MnP-type NiSi, -1.5% biaxial strain parallel to (001); LAK; density of states within about 0.2 eV of the Fermi level 0.254 states/eV per atom
CsCl-type RhAl; DFT-PBE; density of states within about 0.2 eV of the Fermi level 0.297 states/eV per atom; mean Fermi velocity 5.397 10⁵ m/s
MnAg (space group Pm-3m), keeping the CdAg lattice; RPBE; density of states within about 0.2 eV of the Fermi level 0.635 states/eV per atom; mean Fermi velocity 6.335 10⁵ m/s; spin polarisation near the Fermi level -44.14 %; shear modulus (Hill average) 16.79 GPa; Young's modulus (Hill average) 42.84 GPa; elastic constant C11 41.78 GPa
Li2AuSb (space group F-43m), uniaxially strained by +2.4% along [111]; LAK; density of states within about 0.2 eV of the Fermi level 0.062 states/eV per atom; energy relative to the unstrained cell 2.750 meV/atom; uniaxial stress, positive in tension 1.639 GPa
TaNbCN (space group P3m1), +2.4% axial strain along [0001] at fixed cross-section; DFT-PBEsol; density of states within about 0.2 eV of the Fermi level 0.533 states/eV per atom; mean Fermi velocity 3.704 10⁵ m/s; energy relative to the unstrained cell 15.27 meV/atom; uniaxial stress, positive in tension 18.48 GPa
CoPt2NiSi4 (space group Pm), pressure: 3 GPa; DFT-PBEsol; density of states within about 0.2 eV of the Fermi level 0.280 states/eV per atom
AuAl (space group R-3m); AM05; density of states within about 0.2 eV of the Fermi level 0.342 states/eV per atom; mean Fermi velocity 10.27 10⁵ m/s
ordered CdSe0.5Te0.5 (space group R-3m); rev-vdW-DF2; density of states within about 0.2 eV of the Fermi level 0.344 states/eV per atom; mean Fermi velocity 4.531 10⁵ m/s; energy relative to the P4/nmm structure -6.25 meV/atom
MoRu4 (space group P-6m2), -2% biaxial strain in the (0001) plane; DFT-PBEsol; density of states within about 0.2 eV of the Fermi level 0.920 states/eV per atom; energy relative to the unstrained cell 24.50 meV/atom; mean in-plane stress, positive in tension -14.61 GPa
TiHfCN (space group R3m); DFT-PBEsol; density of states within about 0.2 eV of the Fermi level 0.296 states/eV per atom; mean Fermi velocity 6.715 10⁵ m/s
Au3Ag2In2Sn3 (space group Pm), pressure: 3 GPa; WC; density of states within about 0.2 eV of the Fermi level 0.371 states/eV per atom
HfTa (space group P4/mmm); DFT-PBE; density of states within about 0.2 eV of the Fermi level 1.382 states/eV per atom
Hf4AuCu (space group C2/m), -2% biaxial strain in the (001) plane; DFT-PBEsol; density of states within about 0.2 eV of the Fermi level 0.487 states/eV per atom; energy relative to the unstrained cell 10.53 meV/atom; mean in-plane stress, positive in tension -4.485 GPa
Li2Cd2NAs (space group R3m); DFT-PBEsol; density of states within about 0.2 eV of the Fermi level 0.103 states/eV per atom
BaSnO2S (space group P4/mmm), pressure: 8 GPa; DFT-r2SCAN (remark: doubtful); density of states within about 0.2 eV of the Fermi level 0.028 states/eV per atom
PbSi3 (space group C2/m), keeping the SnSi3 lattice; SCAN (remark: doubtful); density of states within about 0.2 eV of the Fermi level 0.029 states/eV per atom